Computed values

Crystal & Space group & System & Theory & Remark & Result & measured \\
\hline
CdZn₃S₃Se & Cm & +1.6% biaxial strain in the (001) plane & DFT-LDA & - & orientationally averaged effective hole mass (harmonic average) 0.307 m0; E_strain 3.169 meV per atom; average in-plane stress (tensile positive) 1.518 GPa & - \\
InGaP₂ & Cm & at 0.5 GPa & DFT (PBEsol) & - & orientationally averaged effective hole mass (harmonic average) 0.173 m0 & - \\
ScSbO₄ & I4̄ & - & revPBE+D3(BJ)-ATM & doubtful & orientationally averaged effective hole mass (harmonic average) 6.081 m0 & - \\
Sc₄GeO₈ & C2/m & on the lattice of Ga4GeO8 & DFT (PBEsol) & - & orientationally averaged effective hole mass (harmonic average) 1.905 m0 & - \\
Pb₄S₂SeTe & Pmm2 & - & TASK & - & orientationally averaged effective hole mass (harmonic average) 0.195 m0 & - \\
Y2TaNbO8 & C2 & -1.5% biaxial strain in the (100) plane & DFT (PBEsol) & doubtful & orientationally averaged effective hole mass (harmonic average) 1.944 m0 & - \\
GeHf₂O₆ & C222 & +1% biaxial strain in the (100) plane & DFT (PBE) & doubtful & orientationally averaged effective hole mass (harmonic average) 2.789 m0 & - \\
Sb₂SeTe₂ & - & two-dimensional crystal, +3% uniaxial strain along a shortest lattice vector, other dimensions held & DFT (PBE) & - & orientationally averaged effective hole mass (harmonic average) 0.436 m0; E_strain 5.325 meV per atom; uniaxial stress as force per unit width (positive for tension) 1.827 N/m & - \\
zinc-blende ZnS & F-43m & - & DFT (PBE) & - & orientationally averaged effective hole mass (harmonic average) 0.363 m0; highest Γ-point phonon frequency of the simulation cell 309.4 cm^-1 & hole mass 0.59 m_e (zincblende, 300 K) \\
Li₂MnO₂F & Cc & -2% biaxial strain in the (001) plane & DFT (PBEsol) & doubtful: the gap is so narrow that the bands may be inverted & orientationally averaged effective hole mass (harmonic average) 1.758 m0 & - \\
Al₂ZrO₅ & Cmcm & - & LAK & - & orientationally averaged effective hole mass (harmonic average) 1.194 m0 & - \\
CdZn₂S₂Te & Imm2 & - & DFT (PBE) & - & orientationally averaged effective hole mass (harmonic average) 0.528 m0; modulus of rigidity (Hill average) 21.75 GPa; Young's modulus E in the Hill approximation 57.54 GPa; Poisson's ratio (Hill) 0.323; polycrystalline longitudinal elastic wave velocity vl 4.149 km s⁻¹ & - \\
BaMgTe₂O₇ & Ama2 & - & LAK & doubtful & orientationally averaged effective hole mass (harmonic average) 1.816 m0 & - \\
MgCd₃Zn₃Se₇ & R3m & - & LAK & - & orientationally averaged effective hole mass (harmonic average) 0.404 m0 & - \\
LaLuSc₂O₆ & Pm & - & DFT (PBEsol) & doubtful & orientationally averaged effective hole mass (harmonic average) 1.267 m0 & - \\
Mg₃Hf₂O₇ & Cmc2₁ & +3% biaxial strain in the (001) plane & DFT (PBEsol) & - & orientationally averaged effective hole mass (harmonic average) 0.880 m0; E_strain 16.42 meV per atom; average in-plane stress (tensile positive) 7.652 GPa & - \\
ScCdInO4 & R3m & - & DFT (PBE) & doubtful & orientationally averaged effective hole mass (harmonic average) 2.045 m0 & - \\
molybdenum diselenide (MoSe₂) & - & two-dimensional crystal & DFT-LDA & - & orientationally averaged effective hole mass (harmonic average) 0.615 m0 & - \\
Hf₃SiO₈ & Pmm2 & - & BLYP & doubtful & orientationally averaged effective hole mass (harmonic average) 1.374 m0 & - \\
MnNiP₂S₆ & C2 & - & DFT (PBE) & - & orientationally averaged effective hole mass (harmonic average) 0.752 m0; highest spin moment of any atom 4.006 Bohr magnetons & - \\
hafnium titanate (HfTiO₄) & Pmn2₁ & +3% uniaxial strain along [010] & DFT (PBEsol) & doubtful & orientationally averaged effective hole mass (harmonic average) 2.442 m0 & - \\
ZnCd₃Se₄ & P4̄3m & - & PBE+D3 & - & orientationally averaged effective hole mass (harmonic average) 0.172 m0 & - \\
La2LuNbO7 & Ama2 & - & DFT (PBE) & - & orientationally averaged effective hole mass (harmonic average) 1.492 m0 & - \\
SnCdZn₄O₆ & R3 & - & PW91 & - & orientationally averaged effective hole mass (harmonic average) 0.670 m0 & - \\
wurtz-stannite Li₂CdSnS₄ & - & +3% biaxial strain in the (010) plane, other dimensions held & r2SCAN meta-GGA & - & orientationally averaged effective hole mass (harmonic average) 0.763 m0; E_strain 11.51 meV per atom; average in-plane stress (tensile positive) 2.674 GPa & - \\
InGaO₃ & Cm & +2.4% biaxial strain in the (001) plane & DFT (PBEsol) & doubtful & orientationally averaged effective hole mass (harmonic average) 0.714 m0 & - \\
B1 sodium bromide & - & -3.6% biaxial strain in the (001) plane & AM05 & - & orientationally averaged effective hole mass (harmonic average) 0.969 m0; E_strain 12.83 meV per atom; average in-plane stress (tensile positive) -2.042 GPa & - \\
PbGeSi₂O₈ & P3 & - & DFT (PBE) & - & orientationally averaged effective hole mass (harmonic average) 3.155 m0 & - \\
calcite-type scandium borate & - & +2% biaxial strain in the (11-20) plane, other dimensions held & DFT (PBE) & doubtful & orientationally averaged effective hole mass (harmonic average) 1.691 m0 & - \\
InGaN₂ & P6₃mc & at 4 GPa & rSCAN & - & orientationally averaged effective hole mass (harmonic average) 0.743 m0 & - \\
matlockite-type BaFBr & P4/nmm & - & DFT-LDA & - & orientationally averaged effective hole mass (harmonic average) 1.056 m0 & - \\
Mg₃CdZn₂O₆ & Cm & -1% biaxial strain in the (001) plane & LAK & doubtful & orientationally averaged effective hole mass (harmonic average) 1.157 m0 & - \\